With PBEsol+D3(BJ), we obtain for a nanosheet of GaTe (uniaxial strain ε_yy = +1%, y in-plane and ⊥ shortest lattice vector) (remark: without LO-TO splitting) a highest zone-center phonon of 301 cm-1.